DFT results

At the rev-vdW-DF2 level, the band of the rock of CH3 bonded to Al (the higher in wavenumber of 2 such; one mode per cell) at the reacting site after the step AlMe2(OiPr) → AlMe(OiPr)* + Me* on adsorbate-free Ru(0001) (1.0 nm² cell) (remark: not checked against measurements; the product may have lower forms) shows an out-of-plane IR intensity per cell of 15 km/mol. At the GGA-PBEsol level, the band of the O-H stretch of weakly hydrogen-bonded OH bonded to Si (one mode per cell) at the reacting site before the step O-HfCl3* + H → O-HfCl2* + HCl (earlier: HfCl4 binds at O-H and loses Cl as HCl) on α-cristobalite SiO2(101) with 4.9 single silanols per nm² (1.6 nm² cell) (remark: not checked against measurements; rough, from few k-points) shows an IR intensity per cell summed over both in-plane directions of 220 km/mol. At the r²SCAN+rVV10 level, the band of the rock of SiH3 bonded to Si (one mode per cell) at the reacting site after the step Si2H6(g) → Si2H5* + H* (at the two atoms of one dimer (bare Si and bare C)) on clean (2 × 1) Si(001) surface (2.4 nm² cell) (remark: not checked against measurements; the product may have lower forms) shows an out-of-plane IR intensity per cell of 7.2 km/mol.